DFT results

Task: estimate the PBE0-D3(BJ) on r²SCAN+rVV10 geometries result for one H2O molecule in hydrogenated amorphous silicon carbonitride (a-SiCN:H, 21 at.% H, Si₄₆N₃₂C₂₆H₂₈ cell) (bottleneck of one simulation box, ring composition Si4C3N1, nearest atom of the unperturbed glass 1.4 Å from the center, minimum guest–host separation r(H···C) = 1.51 Å) (remark: not checked against measurements; the glass is a bond-switching model; for the intact gas, which may also react with the glass; a lower path may be missing).
Answer: permeation barrier (highest point on the lowest-barrier path through the glass, relative to the free gas) 5.16 eV and energy barrier for diffusion along the easiest path through the glass (highest point minus lowest-energy site) 5.73 eV

Q: What does rev-vdW-DF2 on r²SCAN+rVV10 geometries give for one N2 molecule in amorphous SiBCN with 8% H (modelled as Si28B24N54C8H10) (at one cell's bottleneck, in a ring of 8 Si, 3 B and 11 N atoms, centred 1.91 Å from the nearest atom of the undisturbed glass, closest contact N to H 2.21 Å) (remark: not checked against measurements; the glass is a bond-switching model; for the intact gas, which may also react with the glass)?
A: The permeation barrier (highest point on the lowest-barrier path through the glass, relative to the free gas) is 1.32 eV.

Q: What does rev-vdW-DF2 on r²SCAN+rVV10 geometries give for one HF molecule in bridged organosilica glass (SiCOH) with 25% CH₂ and 75% O bridges (simulated as Si₃₂C₁₆O₄₈H₃₂) (at the bottleneck in one glass model, encircled by 9 Si, 3 C and 6 O atoms, centred 1.52 Å from the closest atom of the undistorted host, tightest contact 2.17 Å from guest F to host H) (remark: not checked against measurements; the glass is a bond-switching model)?
A: The permeation barrier (highest point on the lowest-barrier path through the glass, relative to the free gas) is -0.04 eV and the energy barrier for diffusion along the easiest path through the glass (highest point minus lowest-energy site) is 0.50 eV.

Q: What does PBE0-D3(BJ) on r²SCAN+rVV10 geometries give for one Kr atom in amorphous-phase Al₂O₃ (at one supercell's bottleneck, ringed by 5 Al and 5 O atoms and centred 1.26 Å from the nearest atom of the empty host, with a closest Kr–O contact of 2.41 Å) (remark: not checked against measurements; a learned potential made the glass; bonds of the glass change)?
A: The permeation barrier (highest point on the lowest-barrier path through the glass, relative to the free gas) is 5.83 eV and the energy barrier for diffusion along the easiest path through the glass (highest point minus lowest-energy site) is 4.23 eV.

Task: estimate the r²SCAN+rVV10 result for one He atom in hydrogenated amorphous carbon (a-C:H) with 36% H (modelled as C96H54) (at one cell's bottleneck, centred 1.75 Å from the nearest atom of the undisturbed glass, closest contact He to H 1.84 Å) (remark: not checked against measurements; the glass is a bond-switching model).
Answer: permeation barrier (highest point on the lowest-barrier path through the glass, relative to the free gas) 0.24 eV, energy barrier for diffusion along the easiest path through the glass (highest point minus lowest-energy site) 0.28 eV and ZPVE contribution to the permeation energy barrier 0.04 eV

Task: estimate the r²SCAN+rVV10 result for one H2 molecule in amorphous-phase GeS₂ (at the bottleneck of one simulation cell, centered 2.47 Å from the nearest atom of the unperturbed glass, shortest guest–host contact H···S 2.48 Å) (remark: not checked against measurements; a learned potential made the glass).
Answer: permeation barrier (highest point on the lowest-barrier path through the glass, relative to the free gas) 0.20 eV, energy barrier for diffusion along the easiest path through the glass (highest point minus lowest-energy site) 0.30 eV and ZPVE contribution to the permeation energy barrier 0.08 eV

Task: estimate the rev-vdW-DF2 on r²SCAN+rVV10 geometries result for one He atom in amorphous-phase Al₂SiO₅ (bottleneck of one cell, ring = 2 Al + 3 Si + 5 O, d(bottleneck center–nearest atom) = 1.67 Å in the unperturbed host, guest–host d_min = 2.08 Å for He···O) (remark: not checked against measurements; a learned potential made the glass).
Answer: permeation barrier (highest point on the lowest-barrier path through the glass, relative to the free gas) 0.99 eV and energy barrier for diffusion along the easiest path through the glass (highest point minus lowest-energy site) 0.92 eV

Q: What does r²SCAN+rVV10 give for one Cl2 molecule in BPSG (Si₂₈B₆P₄O₇₅ model, Si:B:P = 14:3:2) (bottleneck of one cell, ring = 8 Si + 1 P + 9 O, d(bottleneck center–nearest atom) = 2.29 Å in the unperturbed host, guest–host d_min = 2.68 Å for Cl···O) (remark: not checked against measurements; the glass is a bond-switching model; bonds of the glass change; a lower path may be missing)?
A: The permeation barrier (highest point on the lowest-barrier path through the glass, relative to the free gas) is 1.96 eV, the energy barrier for diffusion along the easiest path through the glass (highest point minus lowest-energy site) is 2.57 eV and the ZPVE contribution to the permeation energy barrier is 0.05 eV.